{"compound": "a-HfO2-coated a-InGaZnO4", "system": "interstitial H (charge +1; 5.8 Å into the amorphous InGaZnO4 from the interface; nearest its centre are H at 0.0 Å, O at 1.0 Å and O at 1.8 Å) in a stack", "method": "PBEsol on HSE06 geometries", "remark": "atoms' shifts narrowly missed their lab check; one small model of the interface; includes a wider rearrangement of the stack", "O 1s ΔBE due to the defect (initial state, single atom, r = 2.8 Å from the defect centre) [eV]": 0.07, "O 1s ΔBE due to the defect (initial state, single atom, r = 2.9 Å from the defect centre) [eV]": 0.11, "O 1s ΔBE due to the defect (initial state, single atom, r = 3.0 Å from the defect centre) [eV]": 0.01, "O 1s ΔBE due to the defect (initial state, single atom, r = 3.1 Å from the defect centre) [eV]": 0.10, "Ga 2p ΔBE due to the defect (initial state, single atom, r = 3.2 Å from the defect centre) [eV]": 0.10, "O 1s ΔBE due to the defect (initial state, single atom, r = 3.3 Å from the defect centre) [eV]": 0.07}